{"compound": "Sb2Te3 (antimony telluride)", "system": "lattice Te atom given an initial recoil energy, tetradymite structure, recoiling atom with 3 Sb bonds, 140-atom supercell, 0 K, at the r2SCAN+rVV10 lattice, PKA moving along [0.09 0.91 -1 0.08], 16° from the nearest bond, trajectory line 0.8 Å from the Sb atom 2.9 Å ahead, single trajectory, PKA energy 17.2 eV", "method": "r2SCAN molecular dynamics", "remark": "an atom ends near the limit at which its site counts as vacant", "number of vacant Sb sites left": 1, "number of vacant Te sites left": 0.00}
{"compound": "gaseous YEt2(OH)", "system": "name: diethyl(hydroxo)yttrium", "method": "B2GP-PLYP-D3(BJ)//ωB97X-D3(BJ)", "remark": "not checked against measurements", "vertical ionization energy [eV]": 7.66, "adiabatic ionization energy (the cation is rearranged) [eV]": 6.97, "adiabatic electron affinity (the anion is rearranged) [eV]": 0.45, "anion vertical detachment energy (the anion is rearranged) [eV]": 0.76}